## phosphorus impurity at the CSL Σ5 (210)[001] symmetric tilt boundary in fcc rhodium, solute coverage of one atom per 0.81 nm²
r²SCAN results
remark: this method missed its lab check
ΔE_seg for the most stable segregation site, bulk Rh substitutional reference (negative = attractive): -1.89 eV